RPBE on rescaled r2SCAN geometries run on molybdenum (Im-3m, cubic), isolated 1.1 nm thick (100) slab, 7-atomic-layer slab, ordered H adsorption on the top side at a coverage of 10.1 × 10¹⁴ atoms/cm² (remark: not checked against measurements) finished: adsorption energy per H atom relative to ½ H2 (negative = bound, no ZPE) = -0.52 eV